DFT results

reaction Ti(N(CH3)2)2Cl2(g) + Si3H8(g) → TiSi2(s) + 2 CH3NCH2(g) + SiCl2(g) + 5 H2(g) | ωB97M(2) with measured sublimation enthalpies and rev-vdW-DF2's formation energy of the solid (remark: the same calculation in ωB97M-V missed its lab check) | reaction enthalpy at 298 K 3.05 eV
bulk CuCl<sub>2</sub> crystal [C2/m], etch reaction CuCl2(s) + CH3OH(g) → CuCl(OCH3)(g) + HCl(g) | rev-vdW-DF2//r²SCAN+rVV10 (remark: only r2SCAN+rVV10 has a lab check's verdict) | overall reaction energy per atom removed 2.05 eV
gaseous ZrCl2(NCO), name: dichloro(isocyanato)zirconium | ωB97M-V//ωB97X-D3(BJ) (remark: not checked against measurements; a ground state's spin is unsure; spin-contaminated) | adiabatic electron affinity 1.45 eV
isolated He⁰–Au⁰ atom pair, most stable electronic state found within the spin-unrestricted approach | scalar-relativistic r²SCAN | expectation value of S² (2.4 Å apart) 0.75 | expectation value of S² (2.6 Å apart) 0.75 | expectation value of S² (2.8 Å apart) 0.75